Simulation summary

formula  case  functional  remark  result
dissociation of adsorbed CH₃CH₂I into adsorbed CH₂CH₂I and H on CH₂CHCHCH₂-precovered Ru(0001) (2.0 CH₂CHCHCH₂ per nm²)  A = 1.02 nm²  harmonic transition-state theory on r²SCAN+rVV10//rev-vdW-DF2  the same calculation in rev-vdW-DF2 missed its lab check on clean surfaces' barriers; the saddle is mainly another motion than the bond's breaking; further bonds break past the saddle  log10 k_fwd (s⁻¹) at 200 °C 12.1; log10 k_fwd (s⁻¹) at 300 °C 12.2; log10 k_fwd (s⁻¹) at 400 °C 12.2
reaction Rh(C2H4)2(acac)* → Rh(C2H4)(acac)* + C2H4* on Rh(211) precovered with 11.2 B per nm²  1.78 nm² cell, acac: acetylacetonate  harmonic transition-state theory on r²SCAN+rVV10//rev-vdW-DF2  the same calculation in rev-vdW-DF2 missed its lab check on clean surfaces' barriers; DFT didn't follow the whole path; the slab's lower magnetic state isn't used; may be too fast, as any rise to the separated fragments isn't counted  log10 k_fwd (s⁻¹) at 200 °C 10.1; log10 k_fwd (s⁻¹) at 300 °C 10.6; log10 k_fwd (s⁻¹) at 400 °C 11.1; log10 of the reactive sticking probability at 300 °C 0.0